Calculated properties

[r2SCAN with HSE06 band edges] quartz (SiO2) [P3_221], Zn interstitial (remark: a lower state may be missing; an unsure finite-size correction; a charge may not be stable): ZPL position for hole capture by a center of charge +1 = 4.58 eV, relaxation energy E_rel (hole capture, initial charge +1) = 2.03 eV, average phonon energy for hole capture in charge state +1 = 58 meV, classical barrier for nonradiative hole capture in charge state +1 = 0.80 eV, free-to-bound emission linewidth at room temperature (hole capture in charge state +1) = 0.90 eV
[r2SCAN+rVV10] Si(nPr)Cl3 adsorbed on Mo(110), with half a layer of O in threefold hollows (2×1), associative (non-dissociative) adsorption at 0.89 nm⁻² (remark: not checked against measurements; at best metastable, as a reacted form is lower in r2SCAN+rVV10): adsorption energy (negative if bound) = -0.84 eV
[spin-polarized r2SCAN+rVV10 on geometries relaxed without spin] a shorted capacitor of tetragonal (P4mm) BaTiO3 (001) between Ag(001) electrodes, 17 cation planes thick, ending in TiO2, fcc Ag strained to fit the film, abrupt single-domain model (remark: the same calculation in HSE06 missed its lab check; sensitive to the k-mesh; sensitive to spin; carriers spilled into the film in r2SCAN+rVV10, so barriers and fields reflect a pinned band edge, not the interface): EC − EF at the interface that the polarisation points away from = -0.22 eV, electron SBH at the interface on the head side of the polarization vector = -0.21 eV, hole injection barrier at the electrode from which the polarization points away = 2.41 eV, hole SBH at the interface on the head side of the polarization vector = 2.40 eV
[unimolecular rate theory on r2SCAN-D4//PBE0-D3(BJ)] gaseous Ti(CH3)2Cp2, 10 Pa in N2 carrier gas at 100 Pa (remark: the same calculation in ωB97M-V missed its lab check on main-group rates): log10 of an upper bound on the total one-step unimolecular decomposition rate in s⁻¹ at 100 °C = -4.3, log10 of an upper bound on the total one-step unimolecular decomposition rate in s⁻¹ at 200 °C = 0.5, log10 of an upper bound on the total one-step unimolecular decomposition rate in s⁻¹ at 300 °C = 3.7, log10 of an upper bound on the total one-step unimolecular decomposition rate in s⁻¹ at 400 °C = 5.8, temperature at which the maximum estimate of the total one-step unimolecular dissociation rate reaches 0.01 s⁻¹ = 145 °C
[PBEsol on r2SCAN+rVV10 geometries] shorted capacitor of wurtzite Al0.67Sc0.33N (0001) on Ti-ended TiN(111) and under Ru(0001), 8 cation planes thick, ordered alloy with zigzag chains of the rarer cation, rock-salt TiN and hcp Ru strained to fit the film, abrupt single-domain model, polarized away from the top interface (remark: not checked against measurements; the bottom electrode is strained by up to 5.6%): internal electric field along the film normal (positive along the polarization) = 0.6 MV/cm
[r2SCAN+rVV10] amorphous InGaZnO4 surface with an OH density of 6.9 nm⁻², reaction O-[C3H9Si]* + Hf(NMe2)4 → O-Hf(NMe2)3* + [C3H9Si]NMe2 (Hf(NMe2)4 = tetrakis(dimethylamido)hafnium) at a full inhibitor layer of (dimethylamino)trimethylsilane (bound by SiMe3(NMe2) + H* → SiC3H9* + C2H7N; 3.4 per nm²), less one molecule per cell,, slab cell with a surface area of 1.16 nm² (remark: not checked against measurements; one patch of a glass that a learned potential made; the slab has a lower form): ΔETS (vs. separated reactants) = 1.65 eV, barrier height measured from the adsorbed state = 2.45 eV, reaction energy from the separated reactants to the adsorbed products = 1.09 eV, reaction energy between isolated reactants and isolated products = -0.02 eV
[r2SCAN+rVV10] one Co adatom on strained Ta(110) (εxx = εyy = +3%) (remark: functionals disagree on its spin): shortest distance to an Ta atom at the most stable adsorption site = 2.46 Å, adatom height at the lowest-energy site, relative to the outermost atom of the clean surface = 1.58 Å, Bader charge at the most stable site = -0.64 e, unsigned Hirshfeld spin moment of the adatom in its ground-state adsorption site = 1.68 μB
[dielectric-dependent range-separated hybrid r2SCAN] Ga-substitutional Bi in freestanding ML GaS (remark: such values missed their lab check): acceptor level (-1/0) above Ev = 3.39 eV, acceptor level (-1/0) below Ec = 0.91 eV, Fermi-level position of the 0/-1 charge-state transition, with the vacuum level as zero = -3.95 eV, double acceptor level (-2/-1) above Ev = 4.10 eV, double acceptor level (-2/-1) below Ec = 0.19 eV, Fermi-level position of the -1/-2 charge-state transition, with the vacuum level as zero = -3.24 eV
[scalar-relativistic r2SCAN] isolated Ru⁰–La⁰ atom pair, lowest-energy electronic solution found: HOMO eigenvalue at an interatomic distance of 1.4 Å = -2.61 eV, HOMO eigenvalue at an interatomic distance of 1.5 Å = -2.64 eV, HOMO eigenvalue at an interatomic distance of 1.6 Å = -2.73 eV, HOMO eigenvalue at an interatomic distance of 1.8 Å = -2.96 eV, HOMO eigenvalue at an interatomic distance of 2 Å = -3.20 eV
[rev-vdW-DF2] Al(CH3)3 adsorbed on Al-terminated θ-CuAl2(001) precovered with 1.6 dmap per nm², 1.83 nm² cell, dmap: 1-dimethylamino-2-propoxide (remark: this method missed its lab check on clean surfaces; the clean surface's cell may differ in width): change in adsorption energy relative to the clean surface (positive = weaker binding) = 0.09 eV
[r2SCAN ΔSCF on HSE06 geometries] HfO2 on GaAs(110), As atom (bonded to 1 H at 1.51 Å and 3 Ga at 2.44 to 2.52 Å; 1.3 Å into the GaAs from the interface) in a stack (remark: atoms' shifts narrowly missed their lab check; one small model of the interface): ΔEB(As 3d) referenced to the average line position inside the GaAs = 0.64 eV
[r²SCAN] mercury in place of an palladium atom in amorphous Pd78Cu6Si16, site average (remark: not checked against measurements; a learned potential made the glass; sites were chosen for an easy hop of the host's atom): binding energy to a neighboring Pd vacancy (positive = attractive) = 0.20 eV
[PBE0-D3(BJ)] gaseous [PbBr2]2: smallest Pb-Br interatomic distance, central atom to ligand = 2.619 Å, longest Pb–Br coordination distance at the Pb center = 2.873 Å, IAO net atomic charge on the central lead atom = 0.69 e, central-atom Pb charge from Bader charge analysis = 1.12 e, M···M distance (M = central atom) = 3.782 Å
[ωB97M-V/SMD//B3LYP-D4] HF-aided aqueous reaction of water with the SiGe model cluster SiH2(GeH3)-GeH3 that breaks the Si–Ge bond, adduct-free direct pathway, 1 M etchant, 3 added explicit waters (remark: this method missed its lab check; ωB97M-V's barriers for Ge and SiGe are far above those from measured etch rates): ΔG‡(25 °C, largest rise from reactants or any earlier minimum) = 124.2 kJ/mol, lg(k/s⁻¹) per bond from Eyring theory at 25 °C and c(etchant) = 1 mol/L = -9.0, log_10 of the per-bond second-order Eyring rate constant (M⁻¹ s⁻¹) at 25 °C in the dilute limit = -9.0
[transition-state theory on rev-vdW-DF2//r2SCAN+rVV10] bare Ru(0001), (ethylcyclopentadienyl)(pyrrolyl)ruthenium adsorbed, 1.01 nm² cell, gas at 10 Pa (remark: this method missed its lab check on desorption; crowded by its periodic images; the adsorbed molecule has a nearly broken bond): log10 θeq of the intact molecule at 250 °C, neglecting reactions = 0.0
[HSE06] c-Si, substitutional C neighboring the Cl interstitial, ground-state configuration in each charge state: lowest principal value of the elastic dipole tensor for q = +1, EF = E_VBM (positive = expansive) = -10.5 eV, intermediate principal value of the force dipole tensor (elastic dipole, positive for dilation of the crystal) in the +1 charge state, EF at the valence band top = -9.6 eV, P_max(q = +1, EF = E_VBM), largest eigenvalue of the elastic dipole tensor (positive = expansion) = 11.7 eV
[LAK] Al on Si's site in a stack of amorphous SiO2 between Mo(110) electrodes with 1.8 more O per nm², within the amorphous SiO2 layer, d = 6.6 Å from the electrode's outermost plane, interface 1, 4 O neighbours, 8.9×10¹³ cm^-2 (remark: one site in one model; includes a wider rearrangement of the stack; a lone defect's would differ; not checked against measurements): formation energy at the electrode's Fermi level (against fcc Al and Si) = -0.82 eV
[r2SCAN ΔSCF] glassy In2O3, In atom (neighbours O at 2.08, 2.11, 2.14, 2.16 and 2.24 Å; nearest metal In at 3.27 Å; 2.74 Å from the defect) at interstitial H (charge +1; as a hydroxyl; nearest metals In at 2.7 Å, In at 2.7 Å, In at 2.7 Å, In at 2.8 Å and In at 2.9 Å) (remark: not checked against measurements; a learned potential made the glass; without the cell's charged background, about 0.2 eV higher per unit of positive charge): In 3d XPS binding energy shift vs. the mean over In atoms in the defect-free film = 0.34 eV
[B2GP-PLYP-D3(BJ)//ωB97X-D3(BJ)] gas-phase dissociative electron attachment e⁻ + TiCl3(NEt2) → TiCl2(NEt2) + Cl⁻ (remark: not checked against measurements): thermochemical threshold at 0 K = 0.88 eV
[transition-state theory on ωB97M-V//r2SCAN+rVV10] Si(001)-(2×1):H, reaction GeH4(g) + H* → GeH3* + H2(g) (exchange with a surface group; the molecule's Ge atom gives one of its own H atoms to the leaving group, and takes the surface's) at a surface Ge atom next to Si, lateral cell area of 2.36 nm² (remark: not checked against measurements): log10 r (r in s⁻¹ per free site), from the gas phase at 1 Torr and 400 °C = -10.1, log10 r (r in s⁻¹ per free site), from the gas phase at 1 Torr and 600 °C = -6.6, log10 r (r in s⁻¹ per free site), from the gas phase at 1 Torr and 800 °C = -4.3, log10 r (r in s⁻¹ per free site), from the gas phase at 1 Torr and 1000 °C = -2.7, log10 of the rate coefficient in s⁻¹ for crossing the barrier out of the adsorbed state at 400 °C = -2.8, log10 of the rate coefficient in s⁻¹ for crossing the barrier out of the adsorbed state at 600 °C = 1.0
[scalar-relativistic ωB97M-V] isolated Ag⁰–Hf⁰ atom pair, lowest electronic state found, head-on collision, vs. center-of-mass energy (remark: not checked against measurements): r_min at 300 eV = 0.953 Å, r_min at 1000 eV = 0.722 Å, r_min at 3000 eV = 0.532 Å
[transition-state theory on rev-vdW-DF2//r2SCAN+rVV10 (no better than guessing on published processes)] pristine W(110) compared to a-SiO2 with a surface OH density of 4.1 per nm², initial uptake of (cyclopentadienyl)tris(dimethylamido)hafnium after the inhibitor 1,3-dimethylimidazol-2-ylidene (100 Pa; a full layer wherever it stays), gas-phase precursor at a pressure of 10 Pa (remark: this method missed its lab check on sticking probabilities; first steps on ideal surfaces, not a film's selectivity; one patch of a glass that a learned potential made; the slab has a lower form; this approach missed its lab check on selectivity; uptake on SiO2 may be too high; uptake on W(110) is rough): log10 of the uptake rate ratio of W(110) to SiO2 at 150 °C = -25.2, log10 of the uptake rate ratio of W(110) to SiO2 at 250 °C = -22.4, log10 of the uptake rate ratio of W(110) to SiO2 at 350 °C = -20.6
[r2SCAN+rVV10//rev-vdW-DF2] CH3C(CH)NCHC(a) → CH3C(CH)N(a) + CHC(a) at the Si-terminated CoSi2(111) surface (remark: the same calculation in rev-vdW-DF2 missed its lab check): forward activation barrier from the adsorbed reactant = 1.47 eV
[HSE06 on r2SCAN geometries] amorphous oxide with a metal composition of In:Ga:Zn = 4:2:3, Ga atom (bonded to 4 O; 3.96 Å from the defect) at interstitial H (charge -1; as a hydroxyl; nearest metals Zn at 2.3 Å, Zn at 2.3 Å, Zn at 2.5 Å, In at 2.7 Å and In at 3.1 Å) (remark: such values missed their lab check; a learned potential made the glass; it may ionize in a larger cell; metals trap two of the electrons, and in HSE06 such forms are almost never as stable as charge +1): gallium-71 quadrupolar coupling C_Q = 21.7 MHz